Calculated properties

| crystal | symmetry | theory | result |
|---|---|---|---|
| Ti₂ZrMoC₄ | C2/m | r2SCAN meta-GGA | min. Ti–1NN distance 2.148 angstrom; largest Ti–ligand distance in the first coordination shell 2.236 angstrom |
| HfTiSi2O8 | Pm | DFT (PBE) | min. Ti–1NN distance 1.914 angstrom; largest Ti–ligand distance in the first coordination shell 2.045 angstrom |
| ordered Hf₀.₅Ti₀.₅O₂ | C2/m | DFT (PBE) | min. Ti–1NN distance 1.886 angstrom |
| LiTiV2O6 | Cm | DFT (PBEsol) | min. Ti–1NN distance 1.878 angstrom; largest Ti–ligand distance in the first coordination shell 2.046 angstrom |